Calculated properties

Within r2SCAN+rVV10, monoclinic PtSeS (space group P2_1/m) (evaluated at temperature T = 600 K) is found to have a median group speed of heat-carrying modes in the direction of best heat conduction of 2.2 km/s and a median lifetime of heat-carrying phonons along the direction of highest thermal conductivity of 17 ps.
Within r2SCAN+rVV10, orthorhombic RbBaPS4 (space group Pnma) (evaluated at temperature T = 300 K) is found to have a lattice thermal conductivity along the a axis of 0.37 W/mK, a κL,b of 0.52 W/mK and a c-axis phonon thermal conductivity kph of 0.40 W/mK.